a free-standing (100) film of 8 cation layers cut from polar orthorhombic (Pmn21) HfO2, indexed on a 3.4 × 5.1 × 3.8 Å cell, with 3 H2O taken up on each face per 39 Å² cell
functional: r2SCAN on r2SCAN+rVV10 geometries
remark: not checked against measurements
excess energy over the bulk monoclinic (P21/c) polymorph and free H₂O molecules at 0 K: 88.0 meV per cation
bulk energy difference ΔE, parent phase minus monoclinic (P21/c) phase: 125.0 meV per cation